Simulation summary

G0W0 from r2SCAN gives Li6ZnGeSi2Te2Se8 in C2 (start: r²SCAN) a lowest direct QP gap from one-shot GW starting from r2SCAN of 3.46 eV and an offset of the smallest direct gap above the band gap in G0W0 starting from r2SCAN of 0.12 eV. When GaS (P63/mmc) is measured, the smallest direct gap is 2.8 eV (298 K, approximate one-photon absorption edge). G0W0 from r2SCAN predicts that β-gallium(II) sulfide (start: r²SCAN) has a lowest direct QP gap from one-shot GW starting from r2SCAN of 2.95 eV and an offset of the smallest direct gap above the band gap in G0W0 starting from r2SCAN of 0.24 eV.